Computed values

crystal; space group; case; theory; remark; result
VMoSi; P-62m; -; r2SCAN+SOC; -; electronic DOS in a window of about ±0.2 eV centered on the Fermi energy 0.448 states/eV per atom
NbV5; P-3m1; (10-10) surface, 11.1 Å film; SOGGA; doubtful: it includes the strain energy of another functional's geometry; surface energy γ 3.0 J/m^2
Ca₃Y₃AgS₈; R-3m; neutral native Ag interstitial, vs. pure elements, 30 atoms/cell; LDA; doubtful: it includes the strain energy of another functional's geometry; E_f -0.2 eV
V₅Ni; Cmmm; -; MACE-MPA-0 (machine-learned potential); -; V/N 13 Å³/atom